MgPt2In [#63]; LDA; near-Fermi-level density of states (DOS, window half-width ≈ 0.2 eV): 0.246 states/eV per atom